Simulation summary

methyl-terminated amorphous SiO2 with residual OH (2.8 Si-CH3 and 1.4 OH per nm²), a model of SiOCH, reaction [C8H17O3P]H* + Ru(EtCp)2 → [C8H17O3P]Ru(EtCp)* + EtCpH (Ru(EtCp)2 = bis(ethylcyclopentadienyl)ruthenium) at a full inhibitor layer of octylphosphonic acid (bound by OctPO3H2 + OH* → PC8H18O3* + H2O; 0.7 per nm²), surface cell area 1.45 nm², p = 10 Pa by transition-state theory on HSE06-D3(BJ)//r2SCAN+rVV10 (remark: not checked against measurements; an unconfirmed saddle; one patch of a glass that a learned potential made; the product can fall back, so it assumes a further step that takes 1 s; the separated products may be too high; the slab may have a lower form; with estimated vibrations) → log10(net TOF / s⁻¹) at 150 °C, without competing reactions -18.5, log10(net TOF / s⁻¹) at 250 °C, without competing reactions -14.3, log10(net TOF / s⁻¹) at 350 °C, without competing reactions -11.8
OH-terminated amorphous Al2O3 (7.2 OH nm⁻²), reaction O-H* + WCl5 → O-WCl4* + HCl at a full inhibitor layer of aniline (bound by aniline + OH* → C6H6N* + H2O; 4.5 per nm²), surface cell area 1.11 nm², p = 10 Pa by transition-state theory on optB88-vdW//r2SCAN+rVV10 (remark: not checked against measurements; from a constrained structure, not a true saddle; one patch of a glass that a learned potential made; the final products' energy is unknown; the slab has a lower form; with estimated vibrations) → log10(net TOF / s⁻¹) at 250 °C, without competing reactions -25.1, log10(net TOF / s⁻¹) at 400 °C, without competing reactions -19.6, log10(net TOF / s⁻¹) at 550 °C, without competing reactions -16.1
non-crystalline Si3N4 with 4.3 surface NH2 and 4.3 surface NH per square nanometer, reaction N-H* + HfCl4 → N-HfCl3* + HCl at a full inhibitor layer of benzenethiol (bound by PhSH + NH2* → C6H5S* + NH3; 3.4 per nm²), surface cell area 1.16 nm², p = 10 Pa by transition-state theory on optB88-vdW//r2SCAN+rVV10 (remark: not checked against measurements; its edge-sharing tetrahedra may be unusually reactive; one patch of a glass that a learned potential made; the slab has a lower form; with estimated vibrations) → log10(net TOF / s⁻¹) at 150 °C, without competing reactions -15.6, log10(net TOF / s⁻¹) at 250 °C, without competing reactions -12.9, log10(net TOF / s⁻¹) at 350 °C, without competing reactions -11.1
clean Ru(0001), reaction [C5H14NSi]* + CoCp(CO)2 → C5H5* + [C5H14NSi]Co(CO)2* (CoCp(CO)2 = dicarbonyl(cyclopentadienyl)cobalt) at a full inhibitor layer of (dimethylamino)trimethylsilane (bound by SiMe3(NMe2) → SiC5H14N* + ½ H2; 1.9 per nm²), surface cell area 1.57 nm², p = 10 Pa by transition-state theory on r2SCAN+rVV10 (remark: not checked against measurements; from a constrained structure, not a true saddle; with estimated vibrations) → log10(net TOF / s⁻¹) at 150 °C, without competing reactions -26.7, log10(net TOF / s⁻¹) at 250 °C, without competing reactions -21.9, log10(net TOF / s⁻¹) at 350 °C, without competing reactions -18.6